[DFT (r2SCAN)] amorphous GaZnO_x (Ga/Zn = 2/1), Zn atom (with a share of the trapped electrons; neighbours O at 1.98, 2.08 and 2.16 Å; H at 2.02 Å; nearest metal Ga at 2.60 Å; 1.64 Å from the defect) at an O vacancy with one H 2.0 Å away (charge -1; as H on metal; the missing O was bonded to 2 Ga and 2 Zn; the metals nearest to the vacant site are Ga at 1.5 Å, Zn at 1.6 Å, Ga at 2.0 Å, Zn at 2.7 Å and Zn at 2.8 Å) (remark: a learned potential made the glass; metals trap two of the electrons): change in atomic-sphere s occupancy Δns (same atom, with the defect minus without) = 0.06
[DFT (r2SCAN)] amorphous GaZnO_x (Ga/Zn = 1/5), Zn atom (with a share of the trapped electrons; neighbours O at 1.97, 2.12 and 2.18 Å; nearest metal Zn at 2.46 Å; 1.78 Å from the defect) at an O vacancy holding one H (charge -1; as H on metal; the missing O was bonded to 4 Zn; nearest metals Zn at 1.6 Å, Zn at 1.8 Å, Zn at 2.1 Å, Zn at 2.3 Å and Zn at 3.1 Å) (remark: a learned potential made the glass; it may ionize in a larger cell; metals trap two of the electrons, and in HSE06 such forms are almost never as stable as charge +1): change in atomic-sphere s occupancy Δns (same atom, with the defect minus without) = 0.11